First-principles data

We ran r²SCAN+rVV10 on the reaction C3H9Si* + H2 → C3H10Si + H* at a full inhibitor layer of (diethylamino)trimethylsilane (bound by SiMe3(NEt2) + H* → SiC3H9* + C4H11N; 0.7 per nm²) on methylated amorphous SiO2 with 2.8 Si-CH3/nm² and 1.4 OH/nm² (model of SiOCH) (surface cell area 1.45 nm²) (remark: this method missed its lab check on layers' densities and losses; one patch of a glass that a learned potential made; the slab may have a lower form) and found that its activation barrier from the adsorbed state is 2.62 eV, its TS energy relative to separated reactants is 2.55 eV, its ΔE, separated reactants → adsorbed products is 0.91 eV, its energy of the separated products relative to the separated reactants is 1.37 eV and its product desorption energy is 0.45 eV.